DFT results

GGA-PBE gives trigonal BiTl3SbCl9 [P3m1, trigonal] a formation energy of -1.01 eV per atom. HSE06 hybrid DFT predicts that trigonal CrNb2WN4 [P-3m1, trigonal] (remark: not the ground state) has a magnetic moment of 0.14 μB per atom.